DFT results

Q: What does r2SCAN with HSE06 band edges give for O substituting for F in monoclinic LiAuF4 [C2/c] (frac. coords [0.11, 0.1, 0.68], Wyckoff symbol 8f)?
A: The unpaired-electron count n_unp at a net charge of +1 is 2, the unpaired-electron count n_unp at a net charge of 0 is 1 and the unpaired-electron count n_unp at a net charge of -1 is 0.00.

Q: What does DFT-HSE06 give for a rhombohedral La2NiMnO6(11-20) slab [R-3] (outermost layer O, subsurface O and O, from the bulk band edges)?
A: The electron affinity χ is 3.85 eV.

Q: What does DFT-r2SCAN give for a cubic Ta3Zn2N(111) slab [P4132] (outermost layer 3 Ta, subsurface 3 Zn and, on the other side, outermost layer Ta3N3, subsurface 3 Ta)?
A: The mean surface excess energy per unit area is 2.64 J m-2 and the mean tensile surface stress averaged over in-plane directions is 1.8 N/m.

Q: What does r2SCAN with HSE06 band edges give for a Li self-interstitial in orthorhombic LiSi2N3 [Cmc21] (under the most favorable growth conditions for the defect) (remark: further charges may be stable)?
A: The energy of defect formation with the Fermi level at the gap centre is 1.54 eV.

Task: estimate the DFT-HSE06 result for Ge vacancy in Rb3GePSe7 [P-1].
Answer: (0/2-) defect level above the top of the valence band 1.62 eV and (0/2-) defect level below the bottom of the conduction band 0.88 eV

Q: What does DFT-HSE06 give for Cl substituting for O in triclinic Bi4V2O11 [P-1] (2i position, fractional coordinates 0.02, 0.76, 0.49) (remark: further charges may be stable)?
A: The (1+/0) defect level above the top of the valence band is 2.47 eV and the (1+/0) defect level below the bottom of the conduction band is 0.83 eV.

Task: estimate the r2SCAN with HSE06 band edges result for a S antisite on the Sn site in orthorhombic La2SnS5 [Pbam] (under the most favorable growth conditions for the defect) (remark: further charges may be stable).
Answer: energy of defect formation with the Fermi level at the gap centre 2.10 eV

Q: What does r2SCAN with HSE06 band edges give for Ge substituting for Sb in tetragonal Hf2Pd2AlSb [I-42d]?
A: The (0/1-) defect level above the top of the valence band is 0.05 eV and the (0/1-) defect level below the bottom of the conduction band is 0.64 eV.

Q: What does DFT-HSE06 give for an orthorhombic BaZn2(BO3)2(011) slab [P212121] (outermost layer Zn, subsurface BO4, from the bulk band edges)?
A: The ionization potential (IP) is 7.06 eV.

Task: estimate the DFT-r2SCAN result for an orthorhombic Ba2NiIrIn4(010) slab [Amm2] (outermost layer Ba2NiIrIn4, subsurface Ba2NiIrIn4).
Answer: direction-averaged surface stress (tensile positive) 0.6 N/m

Task: estimate the DD-RSH-CAM result for the Cl interstitial in InAs.
Answer: (1+/0) defect level above the top of the valence band 0.47 eV and (1+/0) defect level below the bottom of the conduction band 0.00 eV

Q: What does r2SCAN+rVV10 give for a monoclinic Sr3Ga2As4(001) slab [C2/c] (outermost layer half a layer of Sr, subsurface GaAs, from the bulk band edges)?
A: The electron affinity χ is 2.48 eV.

Q: What does DFT-r2SCAN give for the (11-20) surface of HgCdO2 [R-3m] (ending in HgCdO2 over HgCdO2)?
A: The direction-averaged surface stress (tensile positive) is 0.4 N/m.

Task: estimate the DFT-HSE06 result for the (110) surface of Ga2VMoO6 [C2/c] (ending in O over V, from the bulk band edges).
Answer: ionization potential (IP) 5.72 eV

Q: What does DFT-HSE06 give for Li substituting for Ca in hexagonal CaCuP [P63/mmc]?
A: The (0/1-) defect level above the top of the valence band is 0.01 eV and the (0/1-) defect level below the bottom of the conduction band is 0.40 eV.

Q: What does r2SCAN with HSE06 band edges give for P on N's site in Y2(CN2)3 [R-3c] (remark: further charges may be stable)?
A: The unpaired-electron count n_unp at a net charge of +4 is 0.00, the unpaired-electron count n_unp at a net charge of +2 is 0.00, the unpaired-electron count n_unp at a net charge of +1 is 1, the unpaired-electron count n_unp at a net charge of 0 is 0.00, the unpaired-electron count n_unp at a net charge of -2 is 0.00 and the unpaired-electron count n_unp at a net charge of -4 is 0.00.

Q: What does DFT-r2SCAN give for a monoclinic Sr2MgReO6(20-1) slab [C2/m] (outermost layer Mg, subsurface SrO2 and, on the other side, outermost layer SrO2, subsurface O)?
A: The mean surface excess energy per unit area is 1.39 J m-2 and the mean tensile surface stress averaged over in-plane directions is -0.3 N/m.

Q: What does r2SCAN+rVV10 give for an orthorhombic Ba2TiAs3(110) slab [Cmcm] (outermost layer Ba, subsurface As)?
A: The work function Φ is 1.92 eV.

Task: estimate the r2SCAN with HSE06 band edges result for V on Ga's site in BaNdGaO4 [P212121] (in the growth that favours it most).
Answer: formation energy at the VBM for charge state +2 -5.31 eV, formation energy at the VBM for charge state +1 -2.54 eV, formation energy at the VBM for charge state 0 1.10 eV, formation energy at the VBM for charge state -1 5.93 eV, formation energy at the VBM for charge state -2 10.15 eV and formation energy at the VBM for charge state -3 14.81 eV

Task: estimate the PBE0 result for the vacancy–Sn complex (V_In–Sn_Ga) in monoclinic InGaZnO4 [P2/m] (ordered alloy structure) (remark: Sn_Ga–v_In(-1) can rearrange into a lower defect; Sn_Ga–v_In can rearrange into a lower defect).
Answer: binding energy (energy cost of separating the pair) for Sn_Ga[1+] + V_In[2-] → (Sn_Ga–V_In)[1-] 0.69 eV

Q: What does DFT-r2SCAN give for Ru diffusing interstitially in Si (neutral, unpaired electrons: 2) (remark: By the program's test, r2SCAN's top is a crossing of two electronic states, and not a smooth saddle)?
A: The migration energy E_m for 3D transport is 1.10 eV.

Task: estimate the DFT-r2SCAN result for the (112) surface of Ca5Ge3 [I4/mcm] (ending in half a plane of Ca over Ca).
Answer: work function Φ 2.36 eV

Q: What does r2SCAN with HSE06 band edges give for a Sc self-interstitial in trigonal Sc2In4O9 [P-3c1] (remark: further charges may be stable)?
A: The emission bandwidth at 300 K for hole capture by a center of charge +2 is 0.59 eV.

Task: estimate the PBE0 result for the F–Nb complex (F_i–Nb_Hf) in monoclinic HfO2 [P21/c] (remark: Nb_Hf–F_i can rearrange into a lower defect; the host may rearrange around F_i(0); F_i can rearrange into a lower defect).
Answer: binding energy (energy cost of separating the pair) for Nb_Hf[1+] + F_i[0] → (Nb_Hf–F_i)[1+] 0.05 eV